DFT results

formula; symmetry; functional; frequency of the strongest IR mode [cm^-1]; intensity of the strongest infrared line [km/mol]; total IR intensity [km/mol]; maximum polar-mode LO frequency ωLO [cm^-1]; experimental value
rock-salt magnesium oxide; -; r2SCAN; 399; 1187; 1187; 719; zone-centre LO phonon 725 cm⁻¹ (295 K, from zero of dielectric function, infrared reflectivity fit)
Ho3ScO6; R-3, rhombohedral; r2SCAN; 337; 2638; 8469; 647; -
Co2FeGeO6; R3, rhombohedral; r²SCAN+U and HSE06; 530; 2805; 7223; 715; -
MoPO4; Cmcm, orthorhombic; r²SCAN+U and HSE06; 878; 1519; 5249; 1196; -
PbS3; P21/m, monoclinic; r²SCAN+rVV10 and r²SCAN; 103; 638; 1523; 665; -
vanadium dioxide; P-1, triclinic; r²SCAN+U and HSE06; 432; 687; 4807; 936; -
Zn2Sn3O8; P63mc, hexagonal; r2SCAN; 443; 2534; 7855; 670; -
Rb3AuGe4; Pmmn; r2SCAN; 96; 71.0; 293; 264; -
CaPd(BO3)2; R-3, rhombohedral; r2SCAN; 1206; 7791; 10321; 1336; -
ErAgW2O8; C2/m, monoclinic; r2SCAN; 576; 2076; 10384; 962; -
Sr10O(PO4)6; P3; r2SCAN; 1010; 4560; 23664; 1111; -
germanium diiodide; P63mc, hexagonal; r²SCAN+rVV10 and r²SCAN; 62; 774; 824; 188; -